gaseous PtBr2
functional: PBE0-D3(BJ)
remark: spin-orbit coupling is treated only roughly
Pt-Br bond length (central atom to ligand): 2.276 angstrom
intrinsic atomic orbital (IAO) charge of the central Pt atom: 0.45 e
Bader charge of the central Pt atom: 0.41 e